First-principles data

chlorinated α-Al2O3(0001), with 5.1 terminal Cl and 5.1 bridging OH per nm², band of the antisymmetric Al-O stretch of OH bonded to three Al (mixed with the skeletal bend at OH bonded to three Al; motion of the slab's own bonds; 7 modes per cell), 1.4 nm² cell | DFT-PBEsol (remark: not checked against measurements) | per-cell infrared absorption intensity for light polarized normal to the surface 34 km/mol
clean, 2×1-reconstructed (001) face of silicon, band of the antisymmetric C-H stretch of CH3 bonded to Si (2 modes per cell) at the reacting site after the step SiH3CH3(g) → SiH2CH3* + H* (at neighbouring atoms of two dimers in one row (bare Si and bare Ge)), 2.4 nm² surface cell | DFT-PBEsol (remark: not checked against measurements; the product may have lower forms) | per-cell infrared absorption intensity for light polarized normal to the surface 0.0 km/mol
amorphous SiO2 surface with 4.1 OH groups per nm², band of the bend of OH bonded to Si (the highest in wavenumber of 3 such; one mode per cell) at the reacting site after the step O-H* + SiH3(NiPr2) → O-SiH3* + HNiPr2, 1.5 nm² surface cell | DFT-PBEsol (remark: not checked against measurements; one small patch, and a learned potential made the glass; the product may have lower forms; rough, from few k-points) | absolute IR intensity A per cell (E ∥ surface, both directions summed) 160 km/mol
hydroxylated m-HfO2(-111) with 2.3 terminal and 2.3 bridging OH groups per nm², band of the torsion of OH bonded to Hf (3 modes per cell), 1.3 nm² surface cell | rev-vdW-DF2 (remark: not checked against measurements) | per-cell infrared absorption intensity for light polarized normal to the surface 100 km/mol
β-Si3N4(0001) functionalized with NH2 at 6.0/nm² and NH at 6.0/nm², band of the bend of NH bonded to two Si (the higher in wavenumber of 2 such; 2 modes per cell) at the reacting site after the step N-H* + SiMe2(NMe2)2 → N-SiMe(NMe2)2* + CH4, 1.5 nm² surface cell | DFT-PBEsol (remark: not checked against measurements; the product may have lower forms) | per-cell infrared absorption intensity for light polarized normal to the surface 130 km/mol